First-principles data

At the r2SCAN+U level, Cs2PaNp3O12 (No. 2) shows a shortest Np–O distance of 1.95 angstrom, a shortest Pa–O distance of 2.10 angstrom and a shortest Cs–O distance of 3.37 angstrom.